Computed values

BaPd2Au (space group R-3m)
functional: HISS
density of states within about 0.2 eV of the Fermi level: 0.249 states/eV per atom
mean Fermi velocity: 10.91 10⁵ m/s

Fe4Co3PtNi2 (space group P4mm)
functional: DFT-r2SCAN
density of states within about 0.2 eV of the Fermi level: 0.687 states/eV per atom
spin polarisation near the Fermi level: -60.76 %
largest spin moment on one atom: 3.142 μB

IrNi2Sb6 (space group P-31m), (10-10) surface, 11.5 Å film
functional: DFT-r2SCAN
density of states within about 0.2 eV of the Fermi level: 0.510 states/eV per atom

AgCu2Al (space group Pmmn), (100) surface, 4.3 Å film
functional: DFT-HSE06
density of states within about 0.2 eV of the Fermi level: 0.414 states/eV per atom

Mg2Ni3As(10-10) slab (space group P63/mmc), 12.9 Å thick
functional: HSEsol
density of states within about 0.2 eV of the Fermi level: 0.407 states/eV per atom

Cu5GaAl2 (space group I4/mmm)
functional: DFT-PBEsol
density of states within about 0.2 eV of the Fermi level: 0.215 states/eV per atom

LiSr2RuO6(100) slab (space group I4/m), 8.2 Å thick
functional: DFT (LDA)
density of states within about 0.2 eV of the Fermi level: 0.554 states/eV per atom
spin polarisation near the Fermi level: 52.35 %
largest spin moment on one atom: 0.940 μB

MgZrNi2 (space group Fm-3m)
functional: DFT-PBEsol
density of states within about 0.2 eV of the Fermi level: 0.707 states/eV per atom
mean Fermi velocity: 4.601 10⁵ m/s

Sc6AgTe2 (space group P-62m)
functional: DFT-r2SCAN
density of states within about 0.2 eV of the Fermi level: 0.983 states/eV per atom

CoCuSn4(101) slab (space group P4/mmm), 10.8 Å thick
functional: HSE12s
density of states within about 0.2 eV of the Fermi level: 0.344 states/eV per atom

Ba3Al2Sn2 (space group Immm), (100) surface, 9.1 Å film
functional: DFT-PBEsol
density of states within about 0.2 eV of the Fermi level: 0.875 states/eV per atom

Ti6PtGe2(10-10) slab (space group P-62m), 6.2 Å thick
functional: r2SCAN+SOC
density of states within about 0.2 eV of the Fermi level: 1.334 states/eV per atom

IrSn4(100) slab (space group P4/nbm), 6.3 Å thick
functional: DFT-r2SCAN
remark: doubtful
density of states within about 0.2 eV of the Fermi level: 0.522 states/eV per atom

Ti4C3O (space group R-3m), (11-20) surface, 7.6 Å film
functional: DFT-PBEsol
density of states within about 0.2 eV of the Fermi level: 0.361 states/eV per atom

Ca2MnBiO6(010) slab (space group C2/m), 8.3 Å thick
functional: DFT-HSE06
remark: not the ground state
density of states within about 0.2 eV of the Fermi level: 0.089 states/eV per atom
spin polarisation near the Fermi level: 100 %
largest spin moment on one atom: 2.894 μB

AlTiSiN(11-20) slab (space group P63mc), 7.1 Å thick
functional: DFT (LDA)
remark: doubtful: the cells may differ in a second way, such as a distortion that only some of them made, so their differences needn't come from the stated change
density of states within about 0.2 eV of the Fermi level: 0.485 states/eV per atom

LaY4Au5(110) slab (space group P4/mmm), 7.5 Å thick
functional: r2SCAN+SOC
density of states within about 0.2 eV of the Fermi level: 0.771 states/eV per atom

RuGeSi (space group P4/nmm)
functional: DFT-HSE06
density of states within about 0.2 eV of the Fermi level: 0.157 states/eV per atom

TiTa2C2 (space group C2/c), (110) surface, 4.4 Å film
functional: DFT-r2SCAN
density of states within about 0.2 eV of the Fermi level: 0.408 states/eV per atom

ScHfN2 (space group R-3m), (11-20) surface, 6.3 Å film
functional: DFT-PBEsol
remark: doubtful
density of states within about 0.2 eV of the Fermi level: 0.556 states/eV per atom

BaAuGa2 (space group R-3m)
functional: TM
density of states within about 0.2 eV of the Fermi level: 0.695 states/eV per atom
mean Fermi velocity: 4.590 10⁵ m/s

Ir2AuZn3 (space group P4/mmm), (110) surface, 8.7 Å film
functional: HISS
density of states within about 0.2 eV of the Fermi level: 0.279 states/eV per atom

Ti5Ru4Cu(101) slab (space group P4/m), 11.1 Å thick
functional: HISS
density of states within about 0.2 eV of the Fermi level: 0.455 states/eV per atom

Sr3RuC4 (space group C2/m)
functional: DFT-r2SCAN
density of states within about 0.2 eV of the Fermi level: 0.135 states/eV per atom

Fe (iron) (space group Fm-3m), (111) surface plane, 5.9 Å thick
functional: DFT-r2SCAN
density of states within about 0.2 eV of the Fermi level: 1.153 states/eV per atom
spin polarisation near the Fermi level: -72.38 %

Pd2AuBi, (110)-oriented slab, thickness of about 9 Å, with substitution of the outermost Au by Ag
functional: DFT (LDA)
remark: doubtful
density of states within about 0.2 eV of the Fermi level: 0.450 states/eV per atom

TaSn2S6 (space group C2/m), sheet, 2 layers
functional: rVV10
density of states within about 0.2 eV of the Fermi level: 0.221 states/eV per atom

WCr, (001)-oriented slab, slab thickness of about 12 Å
functional: DFT-r2SCAN
density of states within about 0.2 eV of the Fermi level: 0.953 states/eV per atom

Sc4ZrAg5(110) slab (space group P4/mmm), 4.7 Å thick
functional: DFT-HSE06
density of states within about 0.2 eV of the Fermi level: 0.974 states/eV per atom

BaMg2Ge2, (100)-oriented slab, thickness of about 9 Å, with substitution of the outermost Mg by Cd
functional: DFT-PBEsol
density of states within about 0.2 eV of the Fermi level: 0.369 states/eV per atom

L12 ZrPt3
functional: vdW-DF-cx
density of states within about 0.2 eV of the Fermi level: 0.181 states/eV per atom
mean Fermi velocity: 3.652 10⁵ m/s

Sc5GeTe4(100) slab (space group I4/m), 13.7 Å thick
functional: DFT (LDA)
density of states within about 0.2 eV of the Fermi level: 0.733 states/eV per atom